Simulation summary

| Crystal | Symmetry | System | Functional | Result |
|---|---|---|---|---|
| hexagonal cadmium selenide | - | - | DFT-PBEsol | minimum optical phonon frequency ω_min at the Γ point (imaginary modes negative) 31.08 cm-1 |
| Pb3Ga2O6 | I4/mmm | - | DFT-HSE06 | minimum optical phonon frequency ω_min at the Γ point (imaginary modes negative) -97.75 cm-1 |
| LaPt2Ge2 | I4/mmm | - | rev-vdW-DF2 | minimum optical phonon frequency ω_min at the Γ point (imaginary modes negative) -60.34 cm-1 |
| orthorhombic Ru2Y2Zn | Immm | - | DFT-r2SCAN | minimum optical phonon frequency ω_min at the Γ point (imaginary modes negative) 105.1 cm-1 |
| orthorhombic CuIr2La2 | Immm | - | DFT-PBEsol | minimum optical phonon frequency ω_min at the Γ point (imaginary modes negative) 70.44 cm-1; λ 0.602; electron mean free path (EMFP) at 300 K 4.092 nm |
| rhombohedral HfS2 (hafnium disulfide) | R-3m | - | rVV10 | minimum optical phonon frequency ω_min at the Γ point (imaginary modes negative) 134.6 cm-1 |
| hexagonal GaInO3 | - | strained +0.75% in shear between [0001] and [11-20] | r²SCAN+D4 | minimum optical phonon frequency ω_min at the Γ point (imaginary modes negative) 87.22 cm-1; average high-frequency dielectric constant 4.072; orientationally averaged refractive index in the long-wavelength limit 2.018 |
| cubic Ba2AlTaO6 (barium aluminum tantalate) | Fm-3m | - | DFT (LDA) | minimum optical phonon frequency ω_min at the Γ point (imaginary modes negative) 142.5 cm-1 |
| orthorhombic Bi2PdSn | Cmmm | - | PET-OMat-S (machine-learned potential) | minimum optical phonon frequency ω_min at the Γ point (imaginary modes negative) 47.68 cm-1 |
| Al4NP2Sb | P-4m2 | -1.6% biaxial strain in the (110) plane | DFT-r2SCAN | minimum optical phonon frequency ω_min at the Γ point (imaginary modes negative) 67.90 cm-1 |
| monoclinic Ba2BiLaO6 | C2/m | -1.5% [010] uniaxial strain | HSE12 | minimum optical phonon frequency ω_min at the Γ point (imaginary modes negative) 48.32 cm-1 |
| orthorhombic ordered Cs0.5Rb0.5Te | Pmc21 | - | DFT-PBEsol | minimum optical phonon frequency ω_min at the Γ point (imaginary modes negative) 21.27 cm-1 |
| LaRu2Si2N | I4/mmm | - | HSE12s | minimum optical phonon frequency ω_min at the Γ point (imaginary modes negative) 58.91 cm-1 |
| trigonal In3Pd2 | P-3m1 | - | PET-OMat-S (machine-learned potential) | minimum optical phonon frequency ω_min at the Γ point (imaginary modes negative) 75.83 cm-1 |
| trigonal Hf3S6Se4Zr2 | P3m1 | - | r²SCAN+D3(BJ) | minimum optical phonon frequency ω_min at the Γ point (imaginary modes negative) 12.88 cm-1 |
| tetragonal SbScSe | I4/mmm | - | DFT-PBEsol | minimum optical phonon frequency ω_min at the Γ point (imaginary modes negative) 33.36 cm-1 |
| Ga4P2BiSb | P-4m2 | - | DFT-r2SCAN | minimum optical phonon frequency ω_min at the Γ point (imaginary modes negative) 42.47 cm-1 |
| rhombohedral ordered HgSe0.2Te0.8 | R3m | - | PET-OMat-S (machine-learned potential) | minimum optical phonon frequency ω_min at the Γ point (imaginary modes negative) 17.09 cm-1 |
| tetragonal Cu2LiSe4V | P-42m | - | DFT-HSE06 | minimum optical phonon frequency ω_min at the Γ point (imaginary modes negative) 68.67 cm-1 |
| triclinic AlAsIn3N2P | P1 | -1% [001] uniaxial strain | PET-MAD-S 1.6 (machine-learned potential) | minimum optical phonon frequency ω_min at the Γ point (imaginary modes negative) 83.75 cm-1 |
| cubic CoGeMn2 | F-43m | uniaxially strained by +1.5% along [001], zero transverse strain | DFT-r2SCAN | minimum optical phonon frequency ω_min at the Γ point (imaginary modes negative) 146.7 cm-1 |
| monoclinic C2Nb4SSeTe2 | Cm | - | rVV10 | minimum optical phonon frequency ω_min at the Γ point (imaginary modes negative) 88.10 cm-1 |
| Heusler AlPd2Zr | - | ε_biax = +2% in the (001) plane | DFT-r2SCAN | minimum optical phonon frequency ω_min at the Γ point (imaginary modes negative) 58.37 cm-1 |
| tetragonal Ni4W | I4/m | +2.4% [110] uniaxial strain | DFT-PBEsol | minimum optical phonon frequency ω_min at the Γ point (imaginary modes negative) 177.2 cm-1 |
| rhombohedral ClFIY | R3m | - | SevenNet-l3i5+D3(BJ) (machine-learned potential) | minimum optical phonon frequency ω_min at the Γ point (imaginary modes negative) 74.82 cm-1 |
| cubic AlCrMnW | F-43m | - | MACE-MPA-0 (machine-learned potential) | minimum optical phonon frequency ω_min at the Γ point (imaginary modes negative) 167.2 cm-1 |
| CdZnIn4O8 | R3m | -0.8% biaxial strain in the (0001) plane | DFT-HSE06 | minimum optical phonon frequency ω_min at the Γ point (imaginary modes negative) 84.73 cm-1 |
| L12-ordered CoPt3 | - | ε_biax = -1.5% in the (001) plane | MEAM (force field) | minimum optical phonon frequency ω_min at the Γ point (imaginary modes negative) 121.8 cm-1 |
| trigonal SiC (silicon carbide) | P3m1 | ε_biax = -1.5% in the (11-20) plane | HSEsol | minimum optical phonon frequency ω_min at the Γ point (imaginary modes negative) 169.7 cm-1 |
| tetragonal Ag2RhZr | I4/mmm | - | DFT-HSE06 | minimum optical phonon frequency ω_min at the Γ point (imaginary modes negative) 108.6 cm-1 |
| tetragonal CdCl2F2Rb2 | I4/mmm | at p = 4.5 GPa | AM05 | minimum optical phonon frequency ω_min at the Γ point (imaginary modes negative) 52.68 cm-1 |
| monoclinic Mg3S2Se4Zn3 | Cm | +2% [010] uniaxial strain | MACE-MPA-0 (machine-learned potential) | minimum optical phonon frequency ω_min at the Γ point (imaginary modes negative) 51.85 cm-1 |